First-principles data

Ba3Rh2Sn4 [#12]; r2SCAN meta-GGA; total DOS at the Fermi energy calculated with SOC 0.54 per eV per atom
Ir2Ni3Rh3 [#12]; r2SCAN meta-GGA; total DOS at the Fermi energy calculated with SOC 1.21 per eV per atom; atomisation energy per atom including spin-orbit effects 5.26 eV atom⁻¹
Al2Ni3Pt4 [#12]; r2SCAN meta-GGA; total DOS at the Fermi energy calculated with SOC 0.71 per eV per atom; atomisation energy per atom including spin-orbit effects 5.16 eV atom⁻¹
AlLaPt2Ti [#119]; r2SCAN meta-GGA; total DOS at the Fermi energy calculated with SOC 0.94 per eV per atom; atomisation energy per atom including spin-orbit effects 5.58 eV atom⁻¹
BaAu3Ga [I4mm]; r2SCAN meta-GGA; total DOS at the Fermi energy calculated with SOC 0.44 per eV per atom
GeHfRh [#189]; r2SCAN meta-GGA; total DOS at the Fermi energy calculated with SOC 0.56 per eV per atom
Ir5TaTi4 [#123]; r2SCAN meta-GGA; total DOS at the Fermi energy calculated with SOC 0.75 per eV per atom; atomisation energy per atom including spin-orbit effects 6.68 eV atom⁻¹
MgIrPt2 [Cmmm]; r2SCAN meta-GGA; total DOS at the Fermi energy calculated with SOC 0.67 per eV per atom; atomisation energy per atom including spin-orbit effects 5.06 eV atom⁻¹